Calculated properties

At the PBE+D3(BJ) level, Hf2ZrS4Se2 (C2/m) shows a harmonic mean of the directional hole effective masses of 0.510 m0, an arithmetic mean of the Voigt and Reuss shear moduli of 26.79 GPa, a Hill-averaged Young's modulus of 64.77 GPa and a Poisson's ratio (Hill) of 0.209.

According to rSCAN, orthorhombic Ca8BiSb3O2 (Amm2) has a harmonic mean of the directional hole effective masses of 0.275 m0.

According to PBEsol, monoclinic KTlAg6Se4 (Cm) (remark: doubtful) has a harmonic mean of the directional hole effective masses of 0.378 m0.

At the PBE level, AlGa2BN4 (Amm2) shows a harmonic mean of the directional hole effective masses of 0.427 m0.

At the vdW-DF level, Li4GeS2O2 (Cmcm) (remark: doubtful) shows a harmonic mean of the directional hole effective masses of 1.116 m0.

At the PBE level, orthorhombic La3NbO7 (Cmcm) shows a harmonic mean of the directional hole effective masses of 1.997 m0.

According to PBE, a sheet of PtSTe (remark: doubtful) has a harmonic mean of the directional hole effective masses of 1.072 m0.

At the LDA level, orthorhombic ordered GaP0.4As0.6 (Imm2) shows a harmonic mean of the directional hole effective masses of 0.110 m0.

According to revTPSS, cubic K2BiNbO6 (Fm-3m) (remark: doubtful) has a harmonic mean of the directional hole effective masses of 1.438 m0.

According to PBEsol, cubic ordered Sr0.75Ca0.25Se (Pm-3m) has a harmonic mean of the directional hole effective masses of 0.389 m0, an arithmetic mean of the Voigt and Reuss shear moduli of 30.25 GPa, a Hill-averaged Young's modulus of 74.68 GPa, an ω_max(Γ) of the simulation cell of 161.0 cm⁻¹, an energy of mixing ΔE_mix (reference states: SrSe and CaSe, both in space group Fm-3m) of 18.05 meV/atom and a Poisson's ratio (Hill) of 0.235.

According to PBE+D3(BJ), a sheet of trigonal ordered Hf0.25Zr0.75Se2 (P-3m1) (2-layer slab) has a harmonic mean of the directional hole effective masses of 0.176 m0.

According to LDA, a sheet of orthorhombic GeS (Pnma) (3 layers) (remark: doubtful) has a harmonic mean of the directional hole effective masses of 2.115 m0.

At the LDA level, beta-ZrNCl shows a harmonic mean of the directional hole effective masses of 0.906 m0.

According to r²SCAN, orthorhombic Ba2YScSe5 (Cmc21) has a harmonic mean of the directional hole effective masses of 0.504 m0.

According to PBEsol, Cd2Mg5Zn3Te10 (Pm) has a harmonic mean of the directional hole effective masses of 0.326 m0 and an energy of mixing ΔE_mix (reference states: CdZn4Te5 and CdMg4Te5, both in space group R3m) of 10.35 meV/atom.

At the rVV10 level, massicot (PbO) shows a harmonic mean of the directional hole effective masses of 2.066 m0.

According to PBEsol, orthorhombic ordered Hf0.25Zr0.5Ti0.25O2 (C222) (remark: doubtful) has a harmonic mean of the directional hole effective masses of 2.764 m0.

According to optB88-vdW, orthorhombic Sb2Se3 (Pnma) has a harmonic mean of the directional hole effective masses of 0.453 m0.

According to PBE+rVV10L, monoclinic In4Ga2P3As3 (Cm) (remark: doubtful: the gap is so narrow that the bands may be inverted) has a harmonic mean of the directional hole effective masses of 0.063 m0.

According to PBEsol, monoclinic Pb3ZrHfSnO9 (Pm) has a harmonic mean of the directional hole effective masses of 0.762 m0 and an energy of mixing ΔE_mix (reference states: Pb3ZrSn2O9 and Pb3ZrHf2O9, both in space group Amm2) of -4.032 meV/atom.

At the PBEsol level, rhombohedral ordered Cs6OBr2.5Cl1.5 (R32) (remark: doubtful) shows a harmonic mean of the directional hole effective masses of 5.936 m0.

According to PBEsol, Cs3Mg3Br7Cl2 (C2/m) has a harmonic mean of the directional hole effective masses of 1.210 m0 and an energy of mixing ΔE_mix (reference states: CsMgCl3 and CsMgBr3, both in space group R-3m) of 2.904 meV/atom.

According to PW91, Ba2ZnCdO2Se2 (Pm) has a harmonic mean of the directional hole effective masses of 0.531 m0.

At the PBE+D3(BJ) level, monoclinic ordered BiSbS0.5Te2.5 (Pm) (remark: doubtful: the gap is so narrow that the bands may be inverted) shows a harmonic mean of the directional hole effective masses of 0.104 m0.

According to PBEsol, tetragonal LiInTe2 (I4/mcm) has a harmonic mean of the directional hole effective masses of 0.412 m0 and an ω_max(Γ) of the simulation cell of 192.4 cm⁻¹.

At the r²SCAN+D3(BJ) level, a sheet of hexagonal ordered GaSe0.5S0.5 (P63mc) (3-layer slab) shows a harmonic mean of the directional hole effective masses of 5.698 m0.

According to PBE+D3(BJ), 2H-SnS2 (P-3m1) has a harmonic mean of the directional hole effective masses of 0.701 m0.

According to rVV10, a sheet of SnGeSSe (Pm) (2 layers) (remark: doubtful) has a harmonic mean of the directional hole effective masses of 0.434 m0.

According to PBE, monoclinic MgSn2Pb2Se3Te2 (Cm) has a harmonic mean of the directional hole effective masses of 0.145 m0.

At the PBE+D3(BJ) level, trigonal ordered In0.5Ga0.5Se (P3m1) shows a harmonic mean of the directional hole effective masses of 0.126 m0.

At the LDA level, a sheet of 2H-WTe2 (4-layer slab) (remark: doubtful) shows a harmonic mean of the directional hole effective masses of 0.399 m0.

At the PBEsol level, triclinic CdMgZnO3 (P1) shows a harmonic mean of the directional hole effective masses of 0.667 m0 and an energy of mixing ΔE_mix (reference states: CdZn2O3 and CdMg2O3, both in space group R3) of -1.611 meV/atom.